orthorhombic Li2MnVO4 (Imma, No. 74); r2SCAN+U; magnetization M 0.00 μB/atom
monoclinic Cs4CrP2Cl2 (C2/m, No. 12); r2SCAN+rVV10 (remark: the magnetic order is undecided); magnetization M 0.22 μB/atom
Cs3Fe2O5 (C2); r2SCAN+U; magnetization M 0.00 μB/atom
monoclinic ordered Na1.5Li0.5SO4 (C2, No. 5); DFT (PBEsol); magnetization M 0.00 μB/atom
rhombohedral Ti2SbTe2 (R-3m, No. 166); DFT (PBE); magnetization M 0.00 μB/atom
monoclinic NaBa2ThAs3 (Cc, No. 9); r2SCAN+rVV10; magnetization M 0.00 μB/atom
rhombohedral TiI2F2 (R3, No. 146); r2SCAN+D4; magnetization M 0.00 μB/atom
triclinic NaCrB2O5 (P-1, No. 2); r2SCAN+U; magnetization M 0.00 μB/atom
trigonal Hg3TiS2F6 (P-3m1, No. 164); r2SCAN+rVV10; magnetization M 0.00 μB/atom
tetragonal Cu6SnWS8 (P-4m2, No. 115); DFT (r2SCAN); magnetization M 0.00 μB/atom
monoclinic Lu2Hf3O9 (Cm, No. 8); DFT (PBE); magnetization M 0.00 μB/atom
monoclinic WRe3O8 (P2, No. 3); DFT (r2SCAN); magnetization M 0.06 μB/atom